DFT results

[r2SCAN meta-GGA] cobalt phosphosulfide (P21/c, #14): lattice parameter a = 5.570 angstrom, b-axis lattice constant = 5.398 angstrom, unit-cell parameter c = 5.538 angstrom, ρ_calc = 5.020 g cm⁻³, mean nearest-neighbour (NN) spacing = 2.191 angstrom, β angle of the conventional unit cell = 104.3 degrees; vs experiment: CoPS (pyrite-type derivative, tetragonal): density = 5.08 g/cm³ (298 K, X-ray density)
[r2SCAN meta-GGA] Sn6SiO8 (F-43m, #216), Bi_Si center, 1/4 substitution (remark: doubtful: the cell's symmetry or starting geometry may have kept it from a lower structure): lattice parameter a = 10.52 angstrom, ⟨d_NN⟩ (dopant site, 4-fold coordination) = 2.201 angstrom, per-atom volume change ΔV/V_0 = 4.588 %
[DFT (PBEsol)] Nb3Si2 (P4/mbm, #127), Gd_Nb center (4-fold site), 1/18 substitution: lattice parameter a = 6.770 angstrom, unit-cell parameter c = 3.465 angstrom, ⟨d_NN⟩ (dopant site, 4-fold coordination) = 2.733 angstrom, per-atom volume change ΔV/V_0 = 1.742 %
[r2SCAN meta-GGA] IrRhZnSn (F-43m, #216): lattice parameter a = 6.229 angstrom, ρ_calc = 13.17 g cm⁻³, mean nearest-neighbour (NN) spacing = 2.697 angstrom, minimum atomic pair distance r_min = 2.697 angstrom
[r2SCAN+D3(BJ)] 1T-niobium disulfide, Sb_S center, 1/18 substitution: lattice parameter a = 3.376 angstrom, unit-cell parameter c = 5.905 angstrom, ⟨d_NN⟩ (dopant site, 3-fold coordination) = 2.835 angstrom, per-atom volume change ΔV/V_0 = 0.825 %
[r2SCAN meta-GGA] monoclinic aluminum niobate, Sn_Nb center, 25% Sn doping: lattice parameter a = 12.14 angstrom, b-axis lattice constant = 3.793 angstrom, unit-cell parameter c = 6.520 angstrom, ⟨d_NN⟩ (dopant site, 6-fold coordination) = 2.054 angstrom, per-atom volume change ΔV/V_0 = 1.521 %
[r2SCAN meta-GGA] Ni2InSn2 (Pmmn, #59): lattice parameter a = 4.401 angstrom, b-axis lattice constant = 4.460 angstrom, unit-cell parameter c = 9.185 angstrom, ρ_calc = 8.651 g cm⁻³, mean nearest-neighbour (NN) spacing = 2.668 angstrom, minimum atomic pair distance r_min = 2.645 angstrom
[DFT (PBEsol)] SrLaNi10 (Pmmm, #47), Co_Ni center (site 3 of 5), 1/20 substitution: lattice parameter a = 3.890 angstrom, b-axis lattice constant = 4.955 angstrom, unit-cell parameter c = 8.570 angstrom, ⟨d_NN⟩ (dopant site, 6-fold coordination) = 2.408 angstrom, per-atom volume change ΔV/V_0 = 0.136 %
[r2SCAN meta-GGA] Ga3Al3P4As2 (P-4m2, #115), Sn_Ga center (next to 4 As), 1/12 substitution: lattice parameter a = 3.933 angstrom, unit-cell parameter c = 16.62 angstrom, ⟨d_NN⟩ (dopant site, 4-fold coordination) = 2.607 angstrom, per-atom volume change ΔV/V_0 = 1.107 %
[r2SCAN meta-GGA] Al8N7P (Cm, #8): lattice parameter a = 21.34 angstrom, b-axis lattice constant = 3.197 angstrom, unit-cell parameter c = 5.551 angstrom
[r2SCAN meta-GGA] Al2B6N5P3 (P3m1, #156), Ge_P center (site 1 of 3), 8.33% Ge doping: lattice parameter a = 2.952 angstrom, unit-cell parameter c = 19.82 angstrom, ⟨d_NN⟩ (dopant site, 4-fold coordination) = 1.979 angstrom, per-atom volume change ΔV/V_0 = 0.398 %
[r2SCAN meta-GGA] Mg2Si2P3As (C2), S substituting for P (site 1 of 2), 4.17% S: lattice parameter a = 11.74 angstrom, b-axis lattice constant = 5.749 angstrom, unit-cell parameter c = 5.794 angstrom, ⟨d_NN⟩ (dopant site, 4-fold coordination) = 2.453 angstrom, per-atom volume change ΔV/V_0 = -0.289 %
[r2SCAN meta-GGA] ZrPtPdIn (F-43m, #216), Sn_In center, 1/8 substitution: lattice parameter a = 6.595 angstrom, ⟨d_NN⟩ (dopant site, 8-fold coordination) = 2.853 angstrom, per-atom volume change ΔV/V_0 = 0.113 %
[r2SCAN meta-GGA] stannite-type Cu2ZnSiTe4, Be_Si center, 1/5 substitution: lattice parameter a = 5.959 angstrom, unit-cell parameter c = 11.83 angstrom, ⟨d_NN⟩ (dopant site, 4-fold coordination) = 2.458 angstrom, per-atom volume change ΔV/V_0 = -1.163 %
[r2SCAN meta-GGA] Ba2SrB2O6 (R-3m): lattice parameter a = 5.513 angstrom, unit-cell parameter c = 18.83 angstrom
[r2SCAN meta-GGA] B2 nickel monoaluminide (Pm-3m, #221), Sb_Al center, 1/16 substitution: lattice parameter a = 2.883 angstrom, ⟨d_NN⟩ (dopant site, 8-fold coordination) = 2.543 angstrom, per-atom volume change ΔV/V_0 = 2.067 %